First-principles data

PET-OMat-S (machine-learned potential) run on gold indium tin antimonide Au2In2SnSb in #160 finished: c44 = 5.52 GPa, Hill-averaged Poisson ratio = 0.451, longitudinal sound velocity v_l (polycrystalline) = 2.753 km s⁻¹, transverse wave speed c_T in a polycrystalline solid = 0.827 km s⁻¹, Debye characteristic temperature from elastic data = 94.85 K
vdW-DF2 run on hafnium zirconium nitride Hf2ZrN2 in #12 finished: calculated VBM–CBM gap = 0.00 eV
DFT (r2SCAN) run on titanium bismuth sulfide TiBiS2 in #187, shear strain of +1.8% between the [11-20] and [0001] directions (remark: without LO-TO splitting) finished: maximum zone-center phonon frequency (no LO-TO splitting) = 390 1/cm
r²SCAN+rVV10 run on AlSiTe3 in C2/m finished: mean bond length at the Si site for 4-fold coordination = 2.455 Å
vdW-DF2 run on calcium strontium iodide Ca2SrI6 in #189 finished: volume per atom = 39.7 Å³/atom
DFT (r2SCAN) run on Zn3PbSe2Te2 in #8 finished: E_f = -0.55 eV per atom
DFT (r2SCAN) run on Cu2Sb-type MnAlGe in P4/nmm, +2% uniaxial strain along [001] finished: mean transverse strain ε_trans = -0.448 %
PET-OMat-S (machine-learned potential) run on Al3CuAgNiZr3 in #174 finished: c44 = 82.32 GPa, Hill-averaged Poisson ratio = 0.319, longitudinal sound velocity v_l (polycrystalline) = 5.352 km s⁻¹, transverse wave speed c_T in a polycrystalline solid = 2.762 km s⁻¹, Debye characteristic temperature from elastic data = 356.4 K
rVV10 run on cadmium aluminum tin oxide CdAl2SnO6 in #164 finished: wavenumber of the lowest-lying optical phonon at the Brillouin zone centre (negative if imaginary) = 57.88 1/cm
hybrid DFT (HSE06) run on vanadium indium zinc carbide V4InZnC2 in #187 finished: E_f = -0.46 eV per atom
DFT-PBEsol run on Mo2NiRh intermetallic in #65 finished: calculated VBM–CBM gap = 0.00 eV
hybrid DFT (HSE06) run on BaCaZn2Ge2 in P-3m1 finished: c33 = 58.30 GPa, c44 = 36.28 GPa, Hill-averaged Poisson ratio = 0.182, longitudinal sound velocity v_l (polycrystalline) = 4.410 km s⁻¹, transverse wave speed c_T in a polycrystalline solid = 2.749 km s⁻¹, Debye characteristic temperature from elastic data = 309.6 K
DFT (r2SCAN) run on Rb2HgGeSe4 in I-42m, -0.5% biaxial strain in the (100) plane finished: strain energy = 0.273 meV per atom, mean biaxial stress (tension positive) = -0.291 GPa
evGW0@r²SCAN run on cesium bromide CsBr2 in #12 finished: calculated lowest direct band-gap energy E_dir = 4.300 eV
WC run on Rb2CsRhF6 in Fm-3m finished: calculated lowest direct band-gap energy E_dir = 2.265 eV
MACE-MPA-0 (machine-learned potential) run on hafnium chromium carbide HfCrC in #156 finished: c44 = 60.23 GPa, Hill-averaged Poisson ratio = 0.304, longitudinal sound velocity v_l (polycrystalline) = 5.070 km s⁻¹, transverse wave speed c_T in a polycrystalline solid = 2.689 km s⁻¹, Debye characteristic temperature from elastic data = 382.1 K
DFT (r2SCAN) run on Ca4Pd4LiZn intermetallic in #12 (remark: without LO-TO splitting) finished: maximum zone-center phonon frequency (no LO-TO splitting) = 368 1/cm
DFT-PBEsol run on MgWRh2 intermetallic in #123, (100) plane strained biaxially by +4.5%, remaining dimensions unchanged finished: D(E) averaged from about 0.2 eV below to about 0.2 eV above E_F = 0.703 states/eV per atom, mean Fermi velocity ⟨v_F⟩ = 4.577 10⁵ m/s, strain energy = 64.44 meV per atom, mean biaxial stress (tension positive) = 13.97 GPa
HISS run on YNaSSe in #160 finished: Debye characteristic temperature from elastic data = 319.1 K
DFT-PBEsol run on HfTi2Ga3 intermetallic in #164 finished: D(E) averaged from about 0.2 eV below to about 0.2 eV above E_F = 0.901 states/eV per atom, polycrystalline shear modulus in the Voigt-Reuss-Hill approximation = 26.63 GPa, VRH Young's modulus = 74.26 GPa, c11 = 166.0 GPa, c12 = 129.7 GPa, c13 = 49.69 GPa
PET-MAD-S 1.6 (machine-learned potential) run on ZrV3 in Fm-3m, on the lattice of TiV3 (remark: without LO-TO splitting) finished: maximum zone-center phonon frequency (no LO-TO splitting) = 259 1/cm
SOGGA11 run on Cu2In intermetallic in #139 finished: volume per atom = 16.1 Å³/atom
r²SCAN+rVV10 run on silver copper titanium telluride Ag2Cu2TiTe4 in #121, +0.75% biaxial strain parallel to (001) finished: volume per atom = 26.2 Å³/atom
DFT-PBEsol run on Cs4HgP2 in R-3m finished: Debye characteristic temperature from elastic data = 115.8 K